{"formula": "BiGaO3", "sg": "R-3", "xc": "r2SCAN+rVV10", "volume [Å³/atom]": 14.5}
{"formula": "BaAg2RuBr8", "sg": "P-1", "xc": "r2SCAN+rVV10", "field gradient Vzz (Ru) [×10²¹ V/m²]": 14.8, "field gradient's asymmetry (Ru)": 0.39, "quadrupole coupling size (Ru) [MHz]": 164, "highest NQR line (Ru) [MHz]": 48.0}
{"formula": "ScRhIr2B2", "sg": "Cmmm", "xc": "DFT (r2SCAN)", "electrons per atom (filled shells, Sc 3d)": 1.8, "band centre from the Fermi level (filled shells, Sc 3d) [eV]": -2.36, "electrons per atom (filled shells, Rh 4d)": 8.2, "band centre from the Fermi level (filled shells, Rh 4d) [eV]": -3.71, "electrons per atom (filled shells, Ir 5d)": 7.8, "band centre from the Fermi level (filled shells, Ir 5d) [eV]": -4.12}
{"formula": "HfSiAs", "sg": "P4/nmm", "xc": "DFT (r2SCAN)", "wavelength (dip in reflectance) [nm]": 600, "reflectance (dip in reflectance) [%]": 40}
{"formula": "Mg3Pd3AgZn2", "sg": "P-62m", "xc": "DFT (r2SCAN)", "volume [Å³/atom]": 15.7}
{"formula": "TlYZnSe3", "sg": "Cmcm", "xc": "r2SCAN+rVV10", "quadrupole coupling size (Zn) [MHz]": 10.2, "highest NQR line (Zn) [MHz]": 3.03}
{"formula": "K2S5 (potassium pentasulfide)", "sg": "P212121", "xc": "hybrid DFT (HSE06)", "calculated band gap [eV]": 2.67}
{"formula": "Ba2SrY2Cu2PtO10", "sg": "C2/m", "xc": "r2SCAN+U", "mean spins with what they induce (Cu) [μB]": 1}
{"formula": "Mg4NiPt3", "sg": "I4/mmm", "xc": "DFT (r2SCAN)", "states at the Fermi level [per eV per atom]": 0.35}
{"formula": "BiZnF5", "sg": "C2/c", "xc": "r2SCAN shifted to the HSE06 gap + spin-orbit coupling", "refractive index at 589 nm (at 5° from c)": 1.65, "refractive index at 589 nm (nearly perpendicular to the bc plane)": 1.68, "refractive index at 589 nm (along b)": 1.68}
{"formula": "La2AgGa3Al4", "sg": "P-4m2", "xc": "DFT (r2SCAN)", "mean Bader charge (La) [e]": 1.40, "mean Bader charge (Ag) [e]": -1.45, "mean Bader charge (Ga) [e]": -1.77, "mean Bader charge (Al) [e]": 0.99}
{"formula": "Ce6Si4S17", "sg": "P-1", "xc": "hybrid DFT (HSE06)", "calculated band gap [eV]": 3.60, "experimental value": "band gap 2.56 eV (triclinic)"}
{"formula": "Pr14C14Cl9", "sg": "Pc", "xc": "DFT (r2SCAN)", "states at the Fermi level per eV per atom of its element (Pr 5d)": 0.49, "states at the Fermi level per eV per atom of its element (C 2p)": 0.21, "states at the Fermi level per eV per atom of its element (Cl 3p)": 0.025}
{"formula": "Ba2PdAuAl4", "sg": "Amm2", "xc": "DFT (r2SCAN)", "electrons per atom (filled shells, Ba 5p)": 6.0, "band centre from the Fermi level (filled shells, Ba 5p) [eV]": -13.91, "electrons per atom (filled shells, Pd 4d)": 9.4, "band centre from the Fermi level (filled shells, Pd 4d) [eV]": -3.79, "electrons per atom (filled shells, Au 5d)": 9.6, "band centre from the Fermi level (filled shells, Au 5d) [eV]": -5.69}
{"formula": "Li4Ba3P4", "sg": "Immm", "xc": "DFT (r2SCAN)", "distance to the next valence band [eV]": 0.10}
{"formula": "Cs3LaTm2Se6", "sg": "C2/m", "xc": "hybrid DFT (HSE06)", "remark": "4f levels left out", "calculated band gap [eV]": 2.70}
{"formula": "HfTi2Rh", "sg": "P4/mmm", "xc": "DFT (r2SCAN)", "quadrupole coupling size (Ti) [MHz]": 3.05, "highest NQR line (Ti) [MHz]": 0.653, "field gradient Vzz (Rh) [×10²¹ V/m²]": -2.34, "field gradient's asymmetry (Rh)": 0.00}
{"formula": "Co2ZnAl3", "sg": "P4/mmm", "xc": "DFT (r2SCAN)", "field gradient Vzz (Co) [×10²¹ V/m²]": 0.95, "field gradient's asymmetry (Co)": 0.00, "quadrupole coupling size (Co) [MHz]": 9.66, "highest NQR line (Co) [MHz]": 2.07, "field gradient Vzz (Zn) [×10²¹ V/m²]": -2.13, "field gradient's asymmetry (Zn)": 0.00}
{"formula": "Fe2SiP", "sg": "Pmc21", "xc": "DFT (r2SCAN)", "plasma frequency [eV]": 1.98, "rms Fermi velocity [×10⁵ m/s]": 2.09, "resistivity times mean free path [×10⁻¹⁶ Ω m²]": 29.6, "lowest plasma frequency [eV]": 0.92, "highest plasma frequency [eV]": 2.67, "resistivity times mean free path along best axis [×10⁻¹⁶ Ω m²]": 17.5}
{"formula": "YScSi2O7", "sg": "C2", "xc": "DFT (r2SCAN)", "electrons per atom (filled shells, O 2p)": 5.1, "band centre from the valence band top (filled shells, O 2p) [eV]": -2.28}
{"formula": "MgMnB4", "sg": "Pbam", "xc": "DFT (r2SCAN)", "states at the Fermi level per eV per atom of its element (Mn 3d)": 0.45, "states at the Fermi level per eV per atom of its element (B 2p)": 0.038}
{"formula": "Ba2Ag2Au4Al", "sg": "I4/mmm", "xc": "DFT (r2SCAN)", "states at Fermi level with spin-orbit coupling [per eV per atom]": 0.38}
{"formula": "Na3Ni2ScO6", "sg": "C2/m", "xc": "r2SCAN+U", "calculated band gap [eV]": 0.82}
{"formula": "Ca2Rh3PtGe4", "sg": "P-4m2", "xc": "DFT (r2SCAN)", "unscreened plasma energy of free electrons [eV]": 4.05, "least unscreened plasma energy over polarisations [eV]": 2.98, "lowest plasmon [eV]": 14.98, "plasmonic quality −ε1/ε2 at 633 nm": 0.86, "sunlight absorbed by an opaque piece [%]": 36, "daylight through a 10 nm film [%]": 41}